DFT results

We ran rVV10 on BiTeY [P4/nmm] and found that its atomic volume is 30.7 Å³/atom.
When Pt5CuP [P4/mmm] is calculated with DFT (r2SCAN), the atomic volume is 14.9 Å³/atom.
When HfTe3 [P4/nmm] is calculated with SG4, the atomic volume is 26.6 Å³/atom.
We ran BEEF-vdW on Al2CoCu4 [I4mm] and found that its atomic volume is 13.1 Å³/atom.